First-principles data

Task: estimate the RPBE result for diffusion of the Si vacancy along the (113) twin boundary in C54 TiSi2 (a shortest, c longest) (remark: not checked against measurements).
Answer: segregation energy relative to the same defect in bulk TiSi₂ (negative = favourable) -1.68 eV

Q: What does r2SCAN give for diffusion of the Ti vacancy along the coincidence interface of C54 TiSi2(001) with Ru(0001) (matched at 1:3 surface cells, rotated by 29.9°, Ru strained by 2% and 1.4%, with a the shortest axis and c the longest) (remark: this method missed its lab check; an idealized interface)?
A: The segregation energy relative to the same defect in bulk TiSi₂ (negative = favourable) is -1.15 eV.

Q: What does r2SCAN give for diffusion of the Si self-interstitial along the metastable form of the coincidence interface of C54 TiSi2(001) with N-terminated wurtzite AlN(000-1) (AlN strained 2.5% and 1.9% to fit a 4:9 ratio of surface cells at 0.1° rotation, in the setting with a shortest and c longest) (remark: this method missed its lab check; an idealized interface; the defect's lowest form includes an antisite, and might come apart; the clean interface may be only metastable)?
A: The segregation energy relative to the same defect in bulk TiSi₂ (negative = favourable) is -2.14 eV.

Q: What does r2SCAN+rVV10 give for diffusion of the Si self-interstitial along the coincidence interface of C54 TiSi2(001) with two sheets of graphene (matched at 1:4 surface cells, rotated by 0.1°, graphene strained by -2.8% and -3.4%, with a the shortest axis and c the longest) (remark: the same calculation in r2SCAN missed its lab check; an idealized interface)?
A: The segregation energy relative to the same defect in bulk TiSi₂ (negative = favourable) is -1.61 eV.